Calculated properties

Compound  Symmetry  System  Theory  Remark  Result
bilayer with CdBr2 on top of GaSe  -  -  r²SCAN+rVV10 with HSE06 band edges  -  conduction band lineup (top layer measured from the bottom layer) -0.176 eV
cubic MgSe (100)/orthorhombic PbZrO3 (001)  -  -  r²SCAN+rVV10  -  work per unit area to separate the interface into two free surfaces 0.817 J/m^2; shortest nearest-neighbour distance across the interface 2.04 Å; interfacial dipole 0.990 eV
Sr3Lu4O9  R32  (11-26) surface  DFT (r2SCAN)  perhaps lowered by a distortion  surface energy σ 1.2 J/m^2
β-AlGa0.75In0.25O3/β-Ga0.75Al1.25O3 interface (substrate: β-Al0.75In0.25GaO3(010))  -  -  a dielectric-dependent hybrid + SOC  -  conduction band lineup (second layer measured from the first layer) 0.668 eV; calculated bandgap of the first layer 5.75 eV; calculated bandgap of the second layer 6.40 eV
cubic Mo3Ge (100) contact on ferroelectric orthorhombic ZrO2 (100)  -  -  r²SCAN+rVV10 with HSE06 band edges  this method failed a lab check: a barrier's change between two metals on one substrate  Φ_Bn 1.52 eV; Φ_Bp 3.98 eV
δ-NbN (100)/cubic CsBr (110), fit 2  -  -  r²SCAN+rVV10  -  shortest nearest-neighbour distance across the interface 3.08 Å; interfacial dipole 0.993 eV
bilayer with CdCl2 on top of MoTe2  -  -  r²SCAN+rVV10  -  binding energy between the layers 12.0 meV Å⁻²; vdW gap width 3.64 Å; interfacial dipole -0.0501 eV
Ge/Si0.40625Ge0.5Sn0.09375 interface (substrate: Ge(110))  -  -  HSE06 + SOC  -  conduction band lineup (second layer measured from the first layer) -0.0924 eV; valence band lineup (first layer measured from the second layer) 0.160 eV; calculated bandgap of the first layer 0.716 eV